{"compound": "Mo(110), with half a layer of O in threefold hollows (2×1)", "system": "C atom (in C5H7O2; bonded to H and 2 C) of reacted acetylacetone (enol) (split into C5H7O2 (on Mo) and H (on Mo)), coverage 0.89 per nm²", "method": "PBEsol ΔSCF on r²SCAN+rVV10 geometries", "remark": "its lab check passed, but had no case like this; other products may be lower", "core-level C 1s binding energy (from the Fermi level, calibrated to one measured line) [eV]": 284.27}
{"compound": "Ru(0001), with a quarter layer of O in hcp hollows (2×2)", "system": "C atom (bonded to 3 H and Pt, and to Ru of the surface) of intact adsorbed Pt(MeCp)Me3, coverage 0.99 per nm²", "method": "RPBE ΔSCF on r²SCAN+rVV10 geometries", "remark": "its lab check passed, but had no case like this; partly dissociated, with a bond stretched by over 18%", "core-level C 1s binding energy (from the Fermi level, calibrated to one measured line) [eV]": 283.75}
{"compound": "a-SiO2 with CH3 bonded to surface Si at 4.1 groups/nm²", "system": "C atom (in C3H6O; bonded to O and 2 C, and to C of the surface) of reacted acetone (turned into C4H9O (with CH3 from the slab, on Si)), coverage = 0.69/nm2", "method": "r²SCAN ΔSCF on r²SCAN+rVV10 geometries", "remark": "its lab check passed, but had no case like this; one small patch, and a learned potential made the glass; other products may be lower", "core-level C 1s binding energy (from the vacuum level of the adsorbate-free surface, calibrated to one measured line) [eV]": 291.92}
{"compound": "hydroxylated monoclinic HfO2(001), with 7.6 bridging OH per nm²", "system": "C atom (in C2H3O2; bonded to 3 H and C) of reacted acetic acid (split into C2H3O2 (on Hf) and H (on O)), coverage 0.95 per nm²", "method": "HSE06 ΔSCF on r²SCAN+rVV10 geometries", "remark": "its lab check passed, but had no case like this; other products may be lower", "core-level C 1s binding energy (from the vacuum level of the adsorbate-free surface, calibrated to one measured line) [eV]": 290.23}
{"compound": "pristine Rh(111)", "system": "C atom (in C2H5S; bonded to 2 H, C and S) of reacted EtSH (split into C2H5S (on Rh) and H (on Rh)), coverage = 1.01/nm2", "method": "r²SCAN ΔSCF on r²SCAN+rVV10 geometries", "remark": "its lab check passed, but had no case like this; other products may be lower", "core-level C 1s binding energy (from the Fermi level, calibrated to one measured line) [eV]": 284.91}
{"compound": "Si(100)-2×1 surface saturated with H–Si–Si–OH dimers, all oriented the same way within a row", "system": "C atom (bonded to 3 H and N; one of 10 alike) of intact adsorbed Ta(NMe2)5, coverage = 0.85/nm2", "method": "r²SCAN ΔSCF on r²SCAN+rVV10 geometries", "remark": "its lab check passed, but had no case like this", "core-level C 1s binding energy (from the vacuum level of the adsorbate-free surface, calibrated to one measured line) [eV]": 289.77}
{"compound": "Ir(111) slab with a p(2×2) array of O adatoms in threefold fcc positions (¼ monolayer)", "system": "C atom (in C4H10AlO; bonded to H, O and 2 C) of reacted AlMe2(OiPr) (split into C4H10AlO (on Ir and O) and CH3 (on O)), coverage = 0.98/nm2", "method": "r²SCAN ΔSCF on r²SCAN+rVV10 geometries", "remark": "its lab check passed, but had no case like this; other products may be lower", "core-level C 1s binding energy (from the Fermi level, calibrated to one measured line) [eV]": 285.92}
{"compound": "pristine W(110)", "system": "C atom (bonded to 3 H and N; one of 8 alike) of intact adsorbed Hf(NMe2)4, coverage = 0.88/nm2", "method": "PBEsol ΔSCF on r²SCAN+rVV10 geometries", "remark": "its lab check passed, but had no case like this; at best metastable, as a reacted form is lower; the hole is probably overscreened in this small cell; a charge-transfer final state, so the main line may lie higher", "core-level C 1s binding energy (from the Fermi level, calibrated to one measured line) [eV]": 286.38}
{"compound": "clean NiAl(110) surface", "system": "C atom (bonded to O, and to Ni of the surface) of intact adsorbed CO, coverage = 1.08/nm2", "method": "PBEsol ΔSCF on r²SCAN+rVV10 geometries", "remark": "its lab check passed, but had no case like this", "core-level C 1s binding energy (from the Fermi level, calibrated to one measured line) [eV]": 286.21}
{"compound": "gaseous 1-methoxy-2-methyl-2-propanol (Hmmp)", "system": "C atom (bonded to 3 H and C; one of 2 alike), in the isolated-molecule limit", "method": "RPBE ΔSCF on r²SCAN+rVV10 geometries", "core-level C 1s binding energy (from the vacuum level, calibrated to one measured line) [eV]": 290.26, "core-level C 1s binding-energy shift (relative to C bonded to 4 H in gaseous CH4) [eV]": -0.58}
{"compound": "a-Si3N4 with 4.3 NH2/nm² and 4.3 NH/nm²", "system": "C atom (in C6H10; bonded to 3 H and C; one of 2 alike) of reacted 3-hexyne (inserted into a surface Si-N bond), coverage = 0.86/nm2", "method": "HSE06 ΔSCF on r²SCAN+rVV10 geometries", "remark": "its lab check passed, but had no case like this; one small patch, and a learned potential made the glass; the surface is metastable, as it has a lower form; other products may be lower", "core-level C 1s binding energy (from the vacuum level of the adsorbate-free surface, calibrated to one measured line) [eV]": 288.97}
{"compound": "bare TiSi2 (001) substrate (C54 phase)", "system": "C atom (bonded to 3 H and Ga) of intact adsorbed GaMe3, coverage = 0.64/nm2", "method": "r²SCAN ΔSCF on r²SCAN+rVV10 geometries", "remark": "its lab check passed, but had no case like this; the thin slab distorts; the surface is metastable, as it has a lower form; at best metastable, as a reacted form is lower", "core-level C 1s binding energy (from the Fermi level, calibrated to one measured line) [eV]": 283.55}
{"compound": "hydroxylated monoclinic ZrO2 (-111) facet with 4.5 μ-OH groups per nm²", "system": "C atom (in C7H11HfN; bonded to 3 H and N; one of 2 alike) of the adsorbed product of the step O-H* + O-Hf(C5H5)(NMe2)2* → (O)2Hf(C5H5)(NMe2)* + HNMe2 (earlier: HfCp(NMe2)3 binds at O-H and loses NMe2 as HNMe2), coverage = 0.75/nm2", "method": "r²SCAN ΔSCF on r²SCAN+rVV10 geometries", "remark": "its lab check passed, but had no case like this; the product may have lower forms", "core-level C 1s binding energy (from the vacuum level of the adsorbate-free surface, calibrated to one measured line) [eV]": 290.21}
{"compound": "gaseous 2,4-dimethyl-1,3-pentadiene (Hdmpd)", "system": "C atom (bonded to 3 C; the higher in binding energy of 2 such), in the isolated-molecule limit", "method": "r²SCAN ΔSCF on r²SCAN+rVV10 geometries", "core-level C 1s binding energy (from the vacuum level, calibrated to one measured line) [eV]": 290.46, "core-level C 1s binding-energy shift (relative to C bonded to 4 H in gaseous CH4) [eV]": -0.38, "initial-state part of the C 1s shift (relative to C bonded to 4 H in gaseous CH4) [eV]": 0.86, "final-state (screening) part of the C 1s shift (relative to C bonded to 4 H in gaseous CH4) [eV]": -1.24}
{"compound": "clean α-Al2O3(0001)", "system": "C atom (bonded to N and 3 C; C-N 1.46 Å, C-C 1.54 to 1.55 Å) of intact adsorbed W(NtBu)2(NMe2)2, coverage = 0.73/nm2", "method": "PBEsol ΔSCF on r²SCAN+rVV10 geometries", "remark": "its lab check passed, but had no case like this", "core-level C 1s binding energy (from the vacuum level of the adsorbate-free surface, calibrated to one measured line) [eV]": 292.32}